Simulation summary

## am-HfO2 with a surface OH concentration of 6.7 per nm², I atom (in I3Si; bonded to Si; one of 3 alike) of reacted SiI4 (split into I3Si (on O) and I (on Hf)), adsorbate coverage of 0.84 per nm²
r2SCAN ΔSCF on r2SCAN+rVV10 geometries results
remark: its lab check passed, but had no case like this; one small patch, and a learned potential made the glass; other products may be lower
core-level I 3d5/2 binding energy (from the vacuum level of the adsorbate-free surface, calibrated to one measured line): 624.78 eV